First-principles data

BeHg₄Se₅ (space group I4̄), (001) biaxial strain, ε = +1% by GGA-PBEsol => E_strain 0.774 meV per atom, mean in-plane stress σ∥ (positive = tensile) 0.473 GPa
NaLiZrSe₃ (space group C2/m), (001) biaxial strain, ε = +0.8% by GGA-PBEsol => E_strain 0.773 meV per atom, mean in-plane stress σ∥ (positive = tensile) 0.704 GPa
MgNiO₂ (space group I4₁/amd), (001)-plane biaxial strain: +2%, cell clamped out of plane by MACE-MPA-0 (machine-learned potential) (remark: not the ground state) => E_strain 8.207 meV per atom, mean in-plane stress σ∥ (positive = tensile) 6.606 GPa
Pb₃SnSeTe₃ (space group P4/mmm), (001) biaxial strain, ε = +3% by r²SCAN => E_strain 21.14 meV per atom, mean in-plane stress σ∥ (positive = tensile) 3.143 GPa